crystal, symmetry, case, functional, remark, "binding energy E_b between the vacancy and the B interstitial (zero-point vibrations omitted, positive if binding is favourable) [eV]", interstitial B–vacancy binding energy including zero-point energy (positive = attractive) [eV]
Hf (hafnium), "P6₃/mmc, #194", "B–vacancy complex, B adjacent to 6 Hf", r²SCAN, not checked against measurements; a site further from the vacancy may bind it more, -0.03, -0.03